Formula & Space group & Case & Theory & Result \\
\hline
half-Heusler ZrCoBi & - & hole carriers & HSE06+SOC & thermoelectric power at 900 K and a carrier density of 1e+18 cm⁻³ 714 μV/K; thermoelectric power at 900 K and a carrier density of 1e+19 cm⁻³ 555 μV/K; thermoelectric power at 900 K and a carrier density of 1e+20 cm⁻³ 363 μV/K; thermoelectric power at 900 K and a carrier density of 1e+21 cm⁻³ 204 μV/K \\
tetragonal platinum(II) oxide & - & hole carriers & HSE06+SOC & thermoelectric power at 900 K and a carrier density of 1e+18 cm⁻³ 496 μV/K; thermoelectric power at 900 K and a carrier density of 1e+19 cm⁻³ 439 μV/K; thermoelectric power at 900 K and a carrier density of 1e+20 cm⁻³ 268 μV/K; thermoelectric power at 900 K and a carrier density of 1e+21 cm⁻³ 160 μV/K \\
zinc sulfide (ZnS) & P3m1 & hole carriers & HSE06+SOC & thermoelectric power at 900 K and a carrier density of 1e+18 cm⁻³ 724 μV/K; thermoelectric power at 900 K and a carrier density of 1e+19 cm⁻³ 526 μV/K; thermoelectric power at 900 K and a carrier density of 1e+21 cm⁻³ 152 μV/K \\
Ba3 Bi2 Ca1 O9 & P-3m1 & hole carriers & HSE06+SOC & thermoelectric power at 900 K and a carrier density of 1e+18 cm⁻³ 846 μV/K; thermoelectric power at 900 K and a carrier density of 1e+19 cm⁻³ 668 μV/K; thermoelectric power at 900 K and a carrier density of 1e+20 cm⁻³ 470 μV/K; thermoelectric power at 900 K and a carrier density of 1e+21 cm⁻³ 273 μV/K \\